Computed values

When the gas-phase ion-pair formation e⁻ + HfCpBr → HfBr⁺ + Cp⁻ + e⁻ is calculated with PBE0-D3(BJ)//ωB97X-D3(BJ) (remark: not checked against measurements; a ground state's spin is unsure), the thermodynamic threshold (T = 0 K) is 9.85 eV.

When the reaction toluidine → C7H8N* + H* (by N-H scission; toluidine = p-toluidine) on bare ruthenium(0001) (1.01 nm² cell) is calculated with optB88-vdW//r2SCAN+rVV10 (remark: not checked against measurements), the reaction energy from the separated reactants to the adsorbed products, with the surface annealed is -2.84 eV.

When the band of the O-H stretch of OH bonded to Si (2 modes per cell) at the reacting site before the step Mo(CO)6 → Mo(CO)5* + CO on α-cristobalite SiO₂(101) with a single-silanol density of 4.9 nm⁻² (1.6 nm² cell) is calculated with PBEsol (remark: not checked against measurements), the infrared intensity I⊥ (per cell, field perpendicular to the surface plane) is 3.6 km/mol.

We ran ωB97M-V//ωB97X-D3(BJ) on the gas-phase dissociation CF2ClCF2Cl⁺ (much stretched) → CF2ClCF2 + Cl⁺ (parent molecule: 1,2-dichlorotetrafluoroethane) (remark: not checked against measurements; DFT may falsely share the charge between the ion's pieces) and found that its reaction energy for dissociation at 0 K is 5.17 eV.

When the fluorine–hydrogen complex (Fᵢ–Hᵢ) in monoclinic HfO₂ (net spin 1 μB at charge -1 and 0 μB at charge -2, in a metastable form at charge -2) is calculated with HISS (remark: one charge is never the lowest (negative U); a lower electronic state was found; the pair isn't bound at some charges; one charge would lose its carrier to a band; the host also self-traps holes; such values missed their lab check), the vertical luminescence energy for valence-band hole capture, initial defect charge -2 is 5.73 eV.

We ran DD-r2SCAN on a rhodium interstitial (Rhᵢ) in 4H-SiC (net spin 1 μB at charge +2 and 2 μB at charge +1) (remark: the spin is unsure; such values missed their lab check) and found that its Franck–Condon relaxation energy in charge state +2 after a vertical transition from charge state +1 is 0.46 eV, its mean number of phonons emitted (Huang–Rhys factor) on relaxing in charge state +2 from the charge +1 geometry is 8.4, its effective phonon energy ħΩ in charge state +2, along the +2/+1 configuration coordinate is 48 meV, its Franck–Condon relaxation energy in charge state +1 after a vertical transition from charge state +2 is 0.43 eV, its mean number of phonons emitted (Huang–Rhys factor) on relaxing in charge state +1 from the charge +2 geometry is 8.3 and its effective phonon energy ħΩ in charge state +1, along the +2/+1 configuration coordinate is 45 meV.

We ran LAK + Landauer transport on N at the Σ11 (113)[1-10] symmetric tilt grain boundary in fcc Ir (interstitial, 8.16 solute atoms per nm²) (remark: the same calculation in r2SCAN missed its lab check on pure metals' clean boundaries; may not be converged) and found that its change in specific resistance relative to the clean grain boundary is 0.258 fΩ m², its area-specific resistance is 0.556 fΩ m², its mean reflection coefficient for electrons is 52.7 % and its Landauer G/A is 0.9472 ×10¹⁵ S/m².

When an O atom (bonded to 3 In and 1 Ga; 2.97 Å from the defect) at interstitial H (charge -1; as H on metal; nearest metals Ga at 1.6 Å, Ga at 2.0 Å, Ga at 2.8 Å, In at 3.2 Å and In at 3.2 Å) in amorphous indium gallium oxide with an atomic In:Ga ratio of 1:1 is calculated with r2SCAN (remark: such values missed their lab check; a learned potential made the glass; usually not the lowest form at this charge), the electric quadrupole coupling constant C_Q of the O-17 nucleus is 2.67 MHz and the η (EFG) is 0.51.

When gaseous TeHBr⁺ (doublet, cation of: bromohydridotellurium) is calculated with ωB97X-D3(BJ), the vibrational zero-point energy is 0.198 eV.

When the [Cr(C₃H₄N₂)(OH)(H₂O)₄]2+ cation in aqueous media (octahedral, quartet, ligand bound by 1 ring N, protonated at ring N; ligand, in any protonation state: pyrazole) is calculated with B3LYP-D4/C-PCM with no outer waters, the largest harmonic vibrational wave number ν̃ is 3811 1/cm.

We ran rev-vdW-DF2 on substitutional Ge at a top-layer Si site of the Si-terminated NbSi₂(101̄2) surface (remark: this method missed its lab check on pure metals) and found that its E_f(Ge_Si) with respect to solid Ge and Si is -0.19 eV and its energy of segregation from the corresponding site 4.1 Å deep to this site (negative if favorable) is -0.58 eV.

We ran HSE06 ΔSCF on r2SCAN+rVV10 geometries on a surface Al atom (bonded to 5 O, and to O of the adsorbate; 1.9 Å below the adsorbate-free surface's top heavy atom) beside intact adsorbed acetylacetone (enol) on OH-terminated amorphous Al₂O₃ (7.2 OH nm⁻²) (coverage 0.90 per nm²) (remark: one small patch, and a learned potential made the glass; the surface is metastable, as it has a lower form) and found that its Al 2p3/2 CLS relative to the substrate component is 0.77 eV.

We ran PBEsol on rescaled r2SCAN geometries on a freestanding [111]-oriented nanowire, 0.63 nm in diameter, of TiN (space group Fm3̄m) (24 atoms per repeat, as Ti12N12) and found that its highest atom-resolved magnetic moment is 0.20 μ_B, its minimum atomic magnetic moment m_min (negative when opposite to the largest moment) is -0.02 μ_B and its net magnetic moment per 24-atom cell (sum of atomic moments) is 0.91 μ_B.

When substitutional boron on the indium site (B_{In}) in cubic InP (space group F4̄3m) (charge 0) is calculated with r2SCAN (remark: such values missed their lab check, which had only other elements; one k-point can split like atoms by about 0.3 eV), the initial-state EB(defective) − EB(pristine) for P 2p, averaged over 4 atoms 2.1 Å from the defect center is 0.37 eV and the initial-state EB(defective) − EB(pristine) for In 3d, averaged over 11 atoms 4.0 Å from the defect center is 0.10 eV.

When CHF₃ adsorbed on the fluorinated wurtzite ZnO(101̄0) surface with a surface F density of 11.9 nm⁻² (coverage 0.75 per nm², intact) is calculated with ωB97M-V//r2SCAN+rVV10 (remark: not checked against measurements; the surface is metastable, as it has a lower form), the adsorption energy E_ads (negative = exothermic) is -0.38 eV.

When one impact of a neutral 25 eV Ar atom on rearranged form of amorphous Si3N4 with NH2 and NH (incident along the normal, aimed at a point 0.1 Å from the middle of the widest gap between the top atoms, on a line that passes 1.87 Å from H 2.1 Å below the top and 0.54 Å from N 3.1 Å below the top, slab at 0 K) is calculated with r2SCAN molecular dynamics (remark: the total energy wasn't well conserved; one trajectory, not a mean; a learned potential made the glass), the peak recoil kinetic energy of any single Si atom in the slab is 1.03 eV, the peak recoil kinetic energy of any single N atom in the slab is 8.56 eV and the peak recoil kinetic energy of any single H atom in the slab is 1.45 eV.